DFT results

[PBE0@PBE] ordered MgGe0.5Si0.5N2 (Pc): calculated band gap = 5.28 eV
[DFT-r2SCAN] B1 ZnO: calculated band gap = 1.31 eV; vs experiment: ZnO (wurtzite, P63mc): band gap 3.2 eV
[RPBE] CoCu3 (P4/mmm): calculated band gap = 0.00 eV
[AM05] MgLiNiIn (I-4m2): calculated band gap = 0.00 eV